Computed values

Formula; Symmetry; Theory; Result
monoclinic Ni2MgCa2; C2/c; r²SCAN; "Im ε_inter at ħω = 0.5 eV 69; Im ε_inter at ħω = 0.75 eV 49; Im ε_inter at ħω = 1 eV 32; Im ε_inter at ħω = 1.25 eV 30; Im ε_inter at ħω = 1.5 eV 23; Im ε_inter at ħω = 2 eV 15"
tetragonal Rh5TiSc2B2; P4/mbm; r²SCAN; "Im ε_inter at ħω = 3 eV 21; Im ε_inter at ħω = 5 eV 13"